Computed values

PdTl<sub>2</sub>F<sub>6</sub> in Fm-3m, #225, (110) slab, 12.1 Å slab by DFT-PBEsol → electron affinity 5.62 eV
GaS in C2/m, #12, 2D sheet, number of layers: 2 by r2SCAN+D3(BJ) → electron affinity 3.47 eV
AlBiS<sub>2</sub> in R-3m, #166, (11-20) slab, 10.5 Å slab by DFT-PBEsol → electron affinity 4.71 eV
RbY<sub>2</sub>TlS<sub>4</sub> in P-6m2, #187, (11-20) slab, 8.0 Å slab by DFT-PBEsol → electron affinity 2.27 eV
CaSb2F12, neutral F vacancy (site 5 of 6) in a sheet, 30-atom cell by DFT-r2SCAN (remark: doubtful) → electron affinity 6.80 eV
FrLi2As in Pmmn, (010) surface, 17.6 Å film by HISS → electron affinity 1.76 eV
half-Heusler VRuSb in F-43m, #216, (110) slab, 8.4 Å slab by DFT-r2SCAN → electron affinity 4.23 eV
K2NiF4-type Ca<sub>2</sub>SiO<sub>4</sub> in I4/mmm, #139, (100) slab, 7.1 Å slab by HSEsol → electron affinity 1.12 eV